Crystal & Theory & Remark & log10 of the reverse reaction rate per site in s⁻¹ at unit coverages and 300 °C \\
\hline
breakdown of Co(PF$_{2}$)(PF$_{3}$)$_{2}$ already adsorbed on Al/Co-terminated CoAl(110) into Co(PF$_{3}$)$_{2}$* and PF$_{2}$* & harmonic transition-state theory on r2SCAN+rVV10//rev-vdW-DF2 & the same calculation in rev-vdW-DF2 missed its lab check on barriers; the energy of spin polarization is rev-vdW-DF2's; no saddle, as the path falls straight to the products; the slab's lower magnetic state isn't used & 7.9 \\